| Formula | Symmetry | System | Method | Remark | Result |
|---|---|---|---|---|---|
| tetragonal CaRuB | P4/nmm | (101) surface, 10.6 Å thick | HSE06 hybrid DFT | - | workfunction 3.92 eV |
| K2LaReN4 | I-4 | (100) surface, 9.1 Å film | DFT (PBEsol) | - | calculated band gap 1.73 eV |
| monoclinic SnSe5 | C2/m | 2D sheet, 4 ML | r2SCAN+D3(BJ) | - | electron affinity (EA) 5.27 eV |
| rhombohedral Sc2AsS | R-3m | - | optB86b-vdW | doubtful: it includes the strain energy of another functional's geometry | formation energy -1.77 eV per atom |
| tetragonal BeZn4S5 | I-4m2 | - | HSE06 hybrid DFT | - | calculated largest gap near EF 3.752 eV; calculated energy gap between occupied and unoccupied states 3.752 eV |
| tetragonal Ir8Cu | I4/mmm | (100) surface, 8.1 Å thick | HISS | - | calculated band gap 0.00 eV |
| monoclinic BaAgInP2 | C2/m | (001) surface, 9.1 Å thick | HSE06 hybrid DFT | - | surface energy 0.32 J/m2 |
| cubic hafnium pyrovanadate | Pa-3 | C(O) (next to 2 V), site fraction 1/28 | HSE06 hybrid DFT | - | substitution energy 7.57 eV |
| NaGaSe2 | I-42d | - | r2SCAN meta-GGA | - | electron effective mass m* 0.24 mₑ |
| rhombohedral NaHS (sodium hydrosulfide) | R3m | (11-20) surface, 15.5 Å thick | HSE06 hybrid DFT | - | electron affinity (EA) 1.89 eV |
| tetragonal ordered ZnSi0.5Ge0.5P2 | I-4 | - | r2SCAN meta-GGA | - | volume 19.4 Å^3/atom |
| Pd2Se3 | Cmcm | sheet, 2 layers | HSEsol | - | calculated smallest direct gap 1.260 eV |